Computed values

Al2PtPdLaAg (P2/c) (2 + 2 superlattice) was studied in HSE06, where its formation energy equals -0.90 eV per atom.